Calculated properties

Compound  Symmetry  System  Functional  Remark  Top optical phonon [cm⁻¹]
Cu3Ta  Pm-3m  -  DFT-PBEsol  without LO-TO splitting  179
SnLi2I6  R-3  -  r²SCAN+D3(BJ)  without LO-TO splitting  242
Rh2CuGe  Fm-3m  -  PET-OMat-S (machine-learned potential)  without LO-TO splitting  221
SnPb3STeSe2  Pmm2  -1% uniaxial strain along [100]  PET-OMat-S (machine-learned potential)  without LO-TO splitting  173
AlGaIn2P4  P3m1  at 2 GPa  PET-MAD-S 1.6 (machine-learned potential)  without LO-TO splitting  451
Cu3Au-type CdPt3  -  -  GAM  without LO-TO splitting  189
PdCa2Se  R-3m  -  DFT-r2SCAN  without LO-TO splitting  247
Ag3As11  Cm  (001) in-plane biaxial strain of +1%  DFT-PBEsol  without LO-TO splitting  267
AgCa2LiBr6  R3  uniaxial strain ε = +3% along [1-100]  DFT-r2SCAN  without LO-TO splitting  226
CuYCaS3  C2/m  -  DFT-HSE06  without LO-TO splitting  309
Ga5PAs3Sb  Imm2  -  DFT-r2SCAN  without LO-TO splitting  347
TiMgF6  R-3  -  DFT-PBEsol  without LO-TO splitting  664